DFT results

At the DFT-HSE06 level, GaZn₂Ag [R3m, no. 160] shows a density of states N(E) averaged over approximately E_F ± 0.4 eV of 0.248 states/eV per atom, a Hill shear modulus of 18.92 GPa, a polycrystalline Young's modulus (Hill) of 52.30 GPa, an elastic stiffness coefficient c11 of 105.3 GPa, an elastic stiffness coefficient c12 of 60.49 GPa and an elastic stiffness coefficient c13 of 47.35 GPa.

According to optB88-vdW, a neutral S vacancy in Pb₆S₂Se₃Te [P3̄m1, no. 164] (36-atom host supercell) has a calculated widest gap in the density of states around E_F of 0.358 eV and a calculated energy of the lowest unoccupied state relative to the highest occupied state of 0.358 eV.

At the DD-PBE0 level, ZrSnBr₆ [R3̄, no. 148] shows a calculated widest gap in the density of states around E_F of 3.045 eV and a calculated energy of the lowest unoccupied state relative to the highest occupied state of 3.045 eV.

At the N12-SX level, RaO (110) [Fm3̄m, no. 225] (d_slab = 10.0 Å) (remark: doubtful: it includes the strain energy of another functional's geometry) shows a surface energy per unit area of 0.8 J/m2.

At the r2SCAN+rVV10 level, Pt₂MoSe₅Te [Cm, no. 8] shows an atomic volume of 23 A^3/atom.

At the DFT-r2SCAN level, Mg replacing Cu in L12 Cu₃Au (dopant: Mg, 8.33%) shows a density of states N(E) averaged over approximately E_F ± 0.4 eV of 0.275 states/eV per atom.

According to DFT (LDA), Ta replacing Ti in SnTiZrS₆ [P3m1, no. 156] (substituted fraction x = 1/4) (remark: doubtful) has a calculated widest gap in the density of states around E_F of 0.378 eV.

At the DFT-r2SCAN level, Co substituting for Ru in Mo3Ru [Pm-3n] (12.5% Co) shows a density of states N(E) averaged over approximately E_F ± 0.4 eV of 1.006 states/eV per atom, a spin polarization near the Fermi level of -0.86 %, a total spin magnetic moment of the cell of 3.202 μB and a maximum atom-resolved spin moment of 1.820 μB.

According to PET-OMAD-S (machine-learned potential), Mo₃W₂Nb (100) [Cmmm, no. 65] (d_slab = 9.0 Å) has a surface energy per unit area of 3.0 J/m2.

At the DFT-HSE06 level, Ir₂CaB₂ [Fddd, no. 70] shows a calculated bandgap of 0.0 eV.

According to DFT-PBEsol, Sc5Cu4Al [P4/mmm] has an E_form of -0.3 eV atom⁻¹.

At the DFT-r2SCAN level, In₂PdSc (110) [C2/m, no. 12] (d_slab = 9.0 Å) shows an E_vac − E_F of 4.0 eV.

According to PET-OMat-S (machine-learned potential), PdNiCo₆Fe₆ [Amm2, no. 38] has a Hill shear modulus of 55.59 GPa, a polycrystalline Young's modulus (Hill) of 150.8 GPa, a max. Γ phonon freq. (computed cell) of 298.6 cm-1, a formation energy referenced to the I4mm phases of Fe₃Co₃Pd and Fe₃Co₃Ni of 11.91 meV atom⁻¹, a Voigt-Reuss-Hill Poisson ratio ν_VRH of 0.356 and a polycrystalline longitudinal sound velocity of 5.367 km/s.

According to MS-PBEl, ordered SnS₀.₂Se₀.₈ (100) [C2/m, no. 12] (d_slab = 12.1 Å) (remark: doubtful: the cells may differ in a second way, such as a distortion that only some of them made, so their differences needn't come from the stated change) has a calculated bandgap of 0.8 eV.

According to DFT-r2SCAN, S replacing Te (site 3 of 5) in ordered Cd₀.₈Zn₀.₂Te [Cm, no. 8] (substituted fraction x = 1/15) has a cell parameter a of 15.02 Å, a lattice parameter b of 4.533 Å, a unit-cell parameter c of 11.14 Å, a mean dopant–neighbour distance over the 4 closest atoms of 2.539 Å and a ΔV_atom/V_atom of -2.194 %.

At the PET-OMat-S (machine-learned potential) level, Cu replacing Fe in full-Heusler GaCo₂Fe (substituted fraction x = 1/8) shows an energy of substitution of 0.7 eV.